DFT results

trigonal Y<sub>3</sub>As<sub>2</sub>Bi (#164); GGA-PBEsol; D(E) averaged from about 0.2 eV below to about 0.2 eV above E<sub>F</sub>: 0.240 states/eV per atom; Hill shear modulus: 42.36 GPa; Young's modulus (Voigt–Reuss–Hill average): 106.9 GPa; elastic constant C<sub>11</sub>: 124.5 GPa; elastic constant C<sub>12</sub>: 39.26 GPa; elastic constant C<sub>13</sub>: 57.44 GPa
rhombohedral Ni<sub>3</sub>S<sub>2</sub> (#155); DFT-LDA; D(E) averaged from about 0.2 eV below to about 0.2 eV above E<sub>F</sub>: 0.397 states/eV per atom
tetragonal MnAuAg (110) surface (#107), 11.8 Å film; r2SCAN meta-GGA (remark: doubtful); D(E) averaged from about 0.2 eV below to about 0.2 eV above E<sub>F</sub>: 0.387 states/eV per atom
Ca2PtAu (P21/m), (010) surface, 4.4 Å film; r²SCAN+SOC; D(E) averaged from about 0.2 eV below to about 0.2 eV above E<sub>F</sub>: 0.505 states/eV per atom